## cubic V₄BS₈ [F4̄3m], (311) facet
r2SCAN results
γ_surf: 0.50 J/m²

## tetragonal FeScC [P4₂/mmc], (201) facet
r2SCAN results
γ_surf: 1.89 J/m²

## cubic HfMgF₆ [Fm3̄m], (100) facet
r2SCAN results
remark: may be polar
γ_surf: 2.06 J/m²

## trigonal Sn₂Pb₃GeTe₆ [P3̄m1]
HSE06 results
B (HSE06): 44 GPa
shear modulus (HSE06): 30 GPa
elastic modulus E at the HSE06 level: 74 GPa

## triclinic Tc₂Nb₄O₁₅ [P1̄]
r2SCAN results
cell volume per atom: 11.8 A^3/atom

## hexagonal Ga₂PdZnTe₅ [P6₃/mmc]
r2SCAN+rVV10 results
E_f: -0.30 eV/atom

## tetragonal beryllium orthosilicate [I4̄2d]
diffusion Monte Carlo on cohesion (with LDA's fixed nodes, against r2SCAN) results
cohesive energy correction ΔE_coh from diffusion quantum Monte Carlo: -0.11 eV/atom

## Mn(SO4)F [C2/c]
r2SCAN+U results
maximum local magnetic moment: 3.36 μB
net magnetization: 0.00 T
energy change from FM to the most stable non-FM ordering: -6 meV per magnetic atom

## Li3Mo4O5N3 [C2/m], gap: HSE06, wavelength: 589, thickness: 500
r2SCAN results
theoretical EP at the smallest direct gap: 0.85 eV

## monoclinic TiCuSbS₄ [P2₁/m]
r2SCAN+rVV10 results
E_f: -0.79 eV/atom

## Pd5B [P21/c]
PBEsol+DMFT at 600 K with a fixed double counting, paramagnetic results
theoretical paramagnetic-phase band gap from dynamical mean-field theory: 0.0 eV
DMFT mass enhancement 1/Z: 1.05
DMFT Sommerfeld coefficient Cel/T per formula unit: 4.5 mJ/(mol K²)
maximum instantaneous local moment along a single axis (DMFT): 0.76 μB
largest long-lived local moment along one axis in paramagnetic DMFT: 0.02 μB

## Mn2SiO4 [I-42d], (001) surface
r2SCAN+U results
γ_surf: 1.15 J/m²

## orthorhombic Al₂GaScO₆ [Pna2₁], (112) facet
r2SCAN results
γ_surf: 1.48 J/m²

## orthorhombic WZn₃O₅ [Pmc2₁]
r2SCAN results
E_f: -1.75 eV/atom

## orthorhombic AuMgAs [Pnma], (111) facet
r2SCAN+rVV10 results
WF: 4.24 eV

## rhombohedral Ti₄In₂N₅ [R3̄m]
r2SCAN results
cell volume per atom: 12.2 A^3/atom

## MoC [Amm2], (104) surface
r2SCAN results
γ_surf: 3.51 J/m²

## cubic Cu₄MgCa [F4̄3m], (100) facet
r2SCAN results
γ_surf: 1.16 J/m²

## YMn2GaZr2N6 [Cm]
HSE06 results
net magnetic moment μ: 0.00 μ_B/atom

## orthorhombic H₃O₅LiS [Pna2₁], (110) facet
r2SCAN results
γ_surf: 0.18 J/m²

## trigonal Ge₃Se₄ [P3̄m1]
r2SCAN+rVV10 results
mass density: 5.45 g/cc
energy relative to the most stable decomposition products: 81 meV atom⁻¹
cohesion energy: 3.47 eV/atom
density of states at the Fermi level: 0.41 per eV per atom

## Pd2VSe6 [P-3m1], double counting: fixed, bands: r2scan, kelvin: 600
r2SCAN+DMFT at 600 K with a fixed double counting, paramagnetic results
theoretical paramagnetic-phase band gap from dynamical mean-field theory: 0.0 eV
largest long-lived local moment along one axis in paramagnetic DMFT: 1.02 μB
maximum instantaneous local moment along a single axis (DMFT): 1.96 μB

## KMoO2 [P-1]
r2SCAN results
maximum local magnetic moment: 1.25 μB
net magnetization: 0.00 T

## monoclinic Mo₂SiO₆ [P2₁]
r2SCAN results
mass density: 5.04 g/cc
energy relative to the most stable decomposition products: 44 meV atom⁻¹
cohesion energy: 6.03 eV/atom
density of states at the Fermi level: 0.11 per eV per atom